First-principles data

We ran transition-state theory on rev-vdW-DF2//r²SCAN+rVV10 on the reaction N-H* + Ru(EtCp)2 → N-Ru(EtCp)* + EtCpH (Ru(EtCp)2 = bis(ethylcyclopentadienyl)ruthenium) at a full inhibitor layer of CF3COOH (bound by CF3COOH + NH2* → C2O2F3* + NH3; 3.4 per nm²) on amorphous Si3N4 surface with 4.3 NH2 nm⁻² and 4.3 NH nm⁻² (1.16 nm² periodic slab, gas held at 10 Pa) (remark: not checked against measurements; its edge-sharing tetrahedra may be unusually reactive; one patch of a glass that a learned potential made; the slab has a lower form; with estimated vibrations) and found that its Arrhenius activation energy for reaction from the adsorbed state (250 °C) is 3.96 eV, its log10 of the rate constant from the adsorbed state in s⁻¹ at 250 °C is -25.2, its log k_b (base 10, backward reaction, s⁻¹) at 250 °C is 3.0 and its log10 of the reaction probability per surface collision at 250 °C is -39.0.
When the reaction [CH3O3S]* + MoCl5 → Cl* + [CH3O3S]MoCl4* at a full inhibitor layer of methanesulfonic acid (bound by MeSO3H → CH3SO3* + ½ H2; 6.1 per nm²) on clean tungsten (110) surface (1.48 nm² periodic slab, gas held at 10 Pa) is calculated with transition-state theory on rev-vdW-DF2//r²SCAN+rVV10 (remark: not checked against measurements; each molecule is taken to wait as the bound ion; from a constrained structure, not a true saddle; the adsorbed precursor is ionized, so this holds only at about one per cell; with estimated vibrations), the Arrhenius activation energy for reaction from the adsorbed state (400 °C) is 4.61 eV and the log10 of the rate constant from the adsorbed state in s⁻¹ at 400 °C is -23.1.
When the reaction O-H* + CoCp2 → O-Co(C5H5)* + CpH (CoCp2 = bis(cyclopentadienyl)cobalt) at a full inhibitor layer of bis(dimethylamino)dimethylsilane (bound by SiMe2(NMe2)2 + H* → SiC4H12N* + C2H7N; 0.7 per nm²) on SiOCH, modeled as methylated amorphous SiO2 with 2.8 Si-CH3 and 1.4 OH per nm² (1.45 nm² periodic slab, gas held at 10 Pa) is calculated with transition-state theory on optB88-vdW//r²SCAN+rVV10 (remark: not checked against measurements; from a constrained structure, not a true saddle; one patch of a glass that a learned potential made; the slab may have a lower form; with estimated vibrations), the Arrhenius activation energy for reaction from the adsorbed state (250 °C) is 1.61 eV, the log10 of the rate constant from the adsorbed state in s⁻¹ at 250 °C is -3.5, the log k_b (base 10, backward reaction, s⁻¹) at 250 °C is 6.1 and the log10 of the reaction probability per surface collision at 250 °C is -12.9.
When the reaction Hf(NMe2)4 → HfC8H24N4(H)* (in which the surface's O-H bond parts, with what it took from the surface in brackets; Hf(NMe2)4 = tetrakis(dimethylamido)hafnium) at a full inhibitor layer of trichloro(propyl)silane (bound by Si(nPr)Cl3 + H* → SiC3H7Cl2* + HCl; 2.5 per nm²) on OH-terminated amorphous HfO2 (6.7 OH nm⁻²) (1.19 nm² periodic slab, gas held at 10 Pa) is calculated with transition-state theory on optB88-vdW//r²SCAN+rVV10 (remark: not checked against measurements; one patch of a glass that a learned potential made; with estimated vibrations), the Arrhenius activation energy for reaction from the adsorbed state (250 °C) is 0.42 eV, the log10 of the rate constant from the adsorbed state in s⁻¹ at 250 °C is 5.5 and the base-10 logarithm of the per-site forward rate in s⁻¹ at 250 °C, assuming no reverse reaction is -0.1.
When the reaction MoF6 → MoF6* (between the inhibitors) at a full inhibitor layer of butanal (bound by butanal → C4H7O* + ½ H2; 5.6 per nm²) on bare TiN(100) slab (1.78 nm² periodic slab, gas held at 10 Pa) is calculated with transition-state theory on rev-vdW-DF2//r²SCAN+rVV10 (remark: not checked against measurements; from a constrained structure, not a true saddle; the adsorbed precursor is ionized, so this holds only at about one per cell; the top may be a constrained point on the way into the layer; with estimated vibrations), the Arrhenius activation energy for reaction from the adsorbed state (400 °C) is 0.85 eV and the log10 of the rate constant from the adsorbed state in s⁻¹ at 400 °C is 5.8.
We ran transition-state theory on r²SCAN+rVV10 on the reaction [C6H4S]H* + RuO4 → [C6H4S]ORuO2(OH)* at a full inhibitor layer of benzenethiol (bound by PhSH → C6H5S* + ½ H2; 5.4 per nm²) on clean copper (111) surface (1.48 nm² periodic slab, gas held at 10 Pa) (remark: not checked against measurements; the adsorbed precursor is ionized, so this holds only at about one per cell; with estimated vibrations) and found that its Arrhenius activation energy for reaction from the adsorbed state (250 °C) is 0.96 eV, its log10 of the first-order pre-exponential factor for reaction of the adsorbed species in s⁻¹ at 250 °C is 11.6 and its log10 of the rate constant from the adsorbed state in s⁻¹ at 250 °C is 2.3.
When the reaction [C4H9O3P]H* + MoCl5 → [C4H9O3P]MoCl4* + HCl at a full inhibitor layer of butylphosphonic acid (bound by BuPO3H2 + OH* → PC4H10O3* + H2O; 5.4 per nm²) on OH-terminated amorphous Al2O3 (7.2 OH nm⁻²) (1.11 nm² periodic slab, gas held at 10 Pa) is calculated with transition-state theory on r²SCAN+rVV10 (remark: not checked against measurements; from a constrained structure, not a true saddle; one patch of a glass that a learned potential made; the reference layer relaxed to a lower form; the slab has a lower form; the true top may be higher; with estimated vibrations), the Arrhenius activation energy for reaction from the adsorbed state (400 °C) is 1.59 eV, the log10 of the first-order pre-exponential factor for reaction of the adsorbed species in s⁻¹ at 400 °C is 10.3, the log10 of the rate constant from the adsorbed state in s⁻¹ at 400 °C is -1.6 and the log10 of the reaction probability per surface collision at 400 °C is -15.3.
When the reaction RuCp2 → C10H9Ru* + H* (by C-H scission; RuCp2 = bis(cyclopentadienyl)ruthenium) at a full inhibitor layer of 3-hexyne (bound by hexyne → C6H9* + ½ H2; 3.2 per nm²) on clean ruthenium (0001) surface (1.57 nm² periodic slab, gas held at 10 Pa) is calculated with transition-state theory on optB88-vdW//r²SCAN+rVV10 (remark: not checked against measurements; a higher saddle may lie on the way; the inhibitors move aside, over an unknown barrier; with estimated vibrations), the Arrhenius activation energy for reaction from the adsorbed state (250 °C) is 2.89 eV, the log10 of the rate constant from the adsorbed state in s⁻¹ at 250 °C is -15.8, the log k_b (base 10, backward reaction, s⁻¹) at 250 °C is 5.9 and the log10 of the reaction probability per surface collision at 250 °C is -25.6.